wurtzite ZnO [P63mc], interstitial N, charge +2, spin 1/2, about Cs symmetry, nucleus: Zn with 3 O at 1.92 to 1.93 Å, 2.92 Å from the atom with the most spin, mean of 2 alike
functional: PBEsol on HSE06 geometries
remark: this charge is never the stable one; the isotropic part lacks core polarization
⁶⁷Zn isotropic hyperfine interaction A_iso: 7.10 MHz
axial hyperfine parameter b(⁶⁷Zn) (where A∥ = a + 2b): 0.82 MHz